Calculated properties

## low-density non-crystalline InGaZnO4 (mass density 5.24 g/cm³), In atom (neighbours O at 2.05, 2.09 and 2.14 Å; nearest metal Zn at 3.03 Å; 3.3 Å from the defect) with the most spin in its sphere at an O vacancy holding one H (charge 0; as H on metal; the missing O was bonded to 2 In and 2 Zn; nearest metals Zn at 1.8 Å, Zn at 2.0 Å, Ga at 3.3 Å, In at 3.3 Å and In at 3.4 Å)
r2SCAN meta-GGA results
remark: a learned potential made the glass; it may ionize in a larger cell; this form is never the stable one in HSE06
spin-up minus spin-down s-electron count in the atomic PAW sphere: 0.159 electrons
l = 1 projected spin population in the atom's PAW augmentation sphere: 0.065 electrons
d-projected spin population within the atomic PAW sphere: 0.007 electrons

## amorphous multicomponent oxide with In, Ga and Zn cations in a mole ratio of 1:1:2, In atom (neighbours O at 2.03, 2.10, 2.11 and 2.17 Å; nearest metal Ga at 2.65 Å; 2.31 Å from the defect) at an O vacancy holding one H (charge 0; as H on metal; the missing O was bonded to 1 In and 2 Zn; nearest metals Zn at 1.7 Å, Zn at 2.0 Å, In at 2.3 Å, Zn at 3.0 Å and Zn at 3.1 Å)
LAK on r2SCAN geometries results
remark: a learned potential made the glass; this form is never the stable one in HSE06
spin-up minus spin-down s-electron count in the atomic PAW sphere: 0.053 electrons
l = 1 projected spin population in the atom's PAW augmentation sphere: 0.067 electrons
d-projected spin population within the atomic PAW sphere: 0.017 electrons

## amorphous Ga2O3, Ga atom (neighbours O at 1.81, 1.85, 1.86 and 1.86 Å; nearest metal Ga at 2.76 Å; 4.61 Å from the defect) at an O vacancy holding one H (charge 0; as H on metal; the missing O was bonded to 3 Ga; nearest metals Ga at 1.7 Å, Ga at 2.5 Å, Ga at 2.7 Å, Ga at 3.2 Å and Ga at 3.7 Å)
r2SCAN meta-GGA results
remark: a learned potential made the glass; this form is never the stable one in HSE06
spin-up minus spin-down s-electron count in the atomic PAW sphere: 0.002 electrons
l = 1 projected spin population in the atom's PAW augmentation sphere: 0.002 electrons
d-projected spin population within the atomic PAW sphere: 0.001 electrons

## amorphous multicomponent oxide with In, Ga and Zn cations in a mole ratio of 4:2:3, In atom (neighbours O at 2.08, 2.11, 2.15, 2.17 and 2.20 Å; nearest metal Zn at 3.12 Å; 2.37 Å from the defect) at an O vacancy with one H 3.1 Å away (charge 0; as H on metal; the missing O was bonded to 1 In, 1 Ga and 2 Zn; the metals nearest to the vacant site are Zn at 1.9 Å, In at 2.2 Å, In at 2.4 Å, Ga at 2.7 Å and Ga at 3.4 Å)
HSE06 on r2SCAN geometries results
remark: a learned potential made the glass; it may ionize in a larger cell; this form is never the stable one in HSE06
spin-up minus spin-down s-electron count in the atomic PAW sphere: 0.006 electrons
l = 1 projected spin population in the atom's PAW augmentation sphere: 0.001 electrons
d-projected spin population within the atomic PAW sphere: 0.001 electrons

## amorphous oxide of In and Zn in the atomic ratio 5:1, In atom (neighbours O at 2.03, 2.04, 2.11, 2.24 and 2.44 Å; nearest metal In at 3.00 Å; 3.77 Å from the defect) at an O vacancy holding one H (charge 0; as H on metal; the missing O was bonded to 4 In; nearest metals In at 1.8 Å, In at 2.4 Å, In at 2.7 Å, In at 2.7 Å and Zn at 3.4 Å)
r2SCAN meta-GGA results
remark: a learned potential made the glass; it may ionize in a larger cell; this form is never the stable one in HSE06
spin-up minus spin-down s-electron count in the atomic PAW sphere: 0.002 electrons
l = 1 projected spin population in the atom's PAW augmentation sphere: 0.005 electrons
d-projected spin population within the atomic PAW sphere: 0.009 electrons